orthorhombic Ge₇Pb in Pmm2 by EV93 -> density of states within about 0.2 eV of the Fermi level 0.035 states/eV per atom
monoclinic AgAu₃Pd₆Sn₂ in Cm by AM05 -> density of states within about 0.4 eV of the Fermi level 0.323 states/eV per atom